Computed values

Formula	Space group	System	Method	Remark	Result
trigonal NbSiC2	P3m1	-	GGA-PBE	-	density of states N(E) averaged over approximately EF ± 0.4 eV 0.292 states/eV per atom; G_Hill 78.24 GPa; E_Hill 207.2 GPa; single-crystal elastic constant C11 343.6 GPa; single-crystal elastic constant C12 99.06 GPa; single-crystal elastic constant C13 123.4 GPa
hexagonal Lu2CoIn3	P63/mmc	no spin	GGA-PBE	-	density of states N(E) averaged over approximately EF ± 0.4 eV 0.669 states/eV per atom
CuNiSeTe	Pmm2	-	rev-vdW-DF2	-	density of states N(E) averaged over approximately EF ± 0.4 eV 0.856 states/eV per atom
orthorhombic ThVB4	Cmmm	-	BLYP	-	density of states N(E) averaged over approximately EF ± 0.4 eV 0.272 states/eV per atom
W2HfSnTe8	C2/m	-	r2SCAN meta-GGA	-	density of states N(E) averaged over approximately EF ± 0.4 eV 0.463 states/eV per atom
orthorhombic TaW3S8	Pmm2	-3% biaxial strain in the (010) plane	rev-vdW-DF2	-	density of states N(E) averaged over approximately EF ± 0.4 eV 0.293 states/eV per atom; E(ε) − E(0) 31.45 meV per atom; mean biaxial stress (tension positive) -9.493 GPa
trigonal Ge2Sc2Te5	P-3m1	P-3m1 order with 14% unlike pairs	GGA-PBE	-	density of states N(E) averaged over approximately EF ± 0.4 eV 0.213 states/eV per atom
orthorhombic Mn2Fe3Ni7	Fmmm	-	GGA-PBEsol	-	density of states N(E) averaged over approximately EF ± 0.4 eV 1.136 states/eV per atom; spin polarization near EF -4.88 %; maximum local spin moment 2.748 μB
monoclinic Hf2S2SeTe	Cm	+2.25% shear strain between [010] and [100]	DFT-LDA	doubtful: the cells may differ in a second way, such as a distortion that only some of them made, so their differences needn't come from the stated change	density of states N(E) averaged over approximately EF ± 0.4 eV 0.173 states/eV per atom
orthorhombic HfVO4	Pmc21	+1% uniaxial strain along [001]	GGA-PBE	-	density of states N(E) averaged over approximately EF ± 0.4 eV 0.193 states/eV per atom; spin polarization near EF 83.10 %; maximum local spin moment 1.130 μB
orthorhombic HfVTi2O8	Cmm2	-	optB86b-vdW	doubtful: the average over energy may be far from the value at the Fermi level itself, and can even change the other way	density of states N(E) averaged over approximately EF ± 0.4 eV 0.281 states/eV per atom
RuCoNi2Si8	Cm	+1% uniaxial strain along [100]	GGA-PBEsol	-	density of states N(E) averaged over approximately EF ± 0.4 eV 0.273 states/eV per atom; E(ε) − E(0) 0.829 meV per atom; applied uniaxial stress (σ > 0 for tension) 2.095 GPa